First-principles data

triclinic C18H17N3O2 (P-1, No. 2) / r2SCAN+rVV10 / E_form 0.0 eV per atom
MgPd3Sb2 (C2/m) / r2SCAN / E_form -0.5 eV per atom
orthorhombic In5GaSn2 (Pbam, No. 55) / r2SCAN / E_form 0.1 eV per atom
Ti4TaNb2 (P-1) / r2SCAN / E_form 0.1 eV per atom
Ca3Au8Bi (P3m1) / r2SCAN / E_form -0.6 eV per atom
orthorhombic Hf2TiRh3 (Immm, No. 71) / r2SCAN / E_form -0.9 eV per atom
rhombohedral Nb3Fe8Ni (R3m, No. 160) / r2SCAN / E_form 0.0 eV per atom
tetragonal BaMg4 (I4/mmm, No. 139) / r2SCAN / E_form 0.0 eV per atom
tetragonal CuI (P4/nmm, No. 129) / r2SCAN+rVV10 / E_form -0.2 eV per atom [lab value: CuI (F-43m): formation enthalpy -67.8 kJ/mol, or -0.351 eV/atom (298.15 K)]
Hf3PtC (Cmcm) / r2SCAN / E_form -1.0 eV per atom
tetragonal ErMo2Al4 (I4/mmm, No. 139) / r2SCAN / E_form -0.4 eV per atom
tetragonal Ta2NiRuSn2 (I-42d, No. 122) / r2SCAN / E_form -0.3 eV per atom
D022-TiGa3 / r2SCAN / E_form -0.4 eV per atom
BaMg2V2O8 (R-3) / r2SCAN / E_form -3.0 eV per atom
tetragonal La3Ga2Ge3 (I4cm, No. 108) / r2SCAN / E_form -0.9 eV per atom
orthorhombic Ba3InBi3 (Cmce, No. 64) / r2SCAN+rVV10 / E_form -1.0 eV per atom
orthorhombic CsSr2GaO4 (Cmcm, No. 63) / r2SCAN / E_form -2.4 eV per atom
orthorhombic Zr3FeZn2 (Cmmm, No. 65) / r2SCAN / E_form -0.2 eV per atom
CaPd2Zn2 (I4/mmm) / r2SCAN / E_form -0.6 eV per atom
Cr4(P4O13)(PO4)(P2O7) (P-1) / r2SCAN+U / E_form -2.4 eV per atom
tetragonal Ti9ZnGa2 (P4/mmm, No. 123) / r2SCAN / E_form -0.3 eV per atom
monoclinic KNp(AsO4)2 (C2/m, No. 12) / r2SCAN / E_form -2.0 eV per atom
CsMg3ZnAs3 (Pmm2) / r2SCAN+rVV10 / E_form -0.7 eV per atom
cubic NbFeRuGa (F-43m, No. 216) / r2SCAN / E_form -0.3 eV per atom
orthorhombic ErPdAs (Pnma, No. 62) / r2SCAN / E_form -1.3 eV per atom
monoclinic NaH3Se2O6 (P21/c, No. 14) / r2SCAN / E_form -1.1 eV per atom [lab value: formation enthalpy -1316.6 kJ/mol (single crystal, 298.15 K, solution/reaction calorimetry)]
Ba2CrUS6 (C2/m) / r2SCAN / E_form -1.9 eV per atom
hexagonal Hf4InAlN2 (P-6m2, No. 187) / r2SCAN / E_form -1.2 eV per atom
orthorhombic HgPd2PtO6 (Cmmm, No. 65) / r2SCAN / E_form -0.6 eV per atom
rhombohedral Pd3AuGa4 (R3, No. 146) / r2SCAN / E_form -0.5 eV per atom
orthorhombic Sc5ZrPd6 (Immm, No. 71) / r2SCAN / E_form -0.8 eV per atom
hexagonal HoNi4B (P6/mmm, No. 191) / r2SCAN / E_form -0.5 eV per atom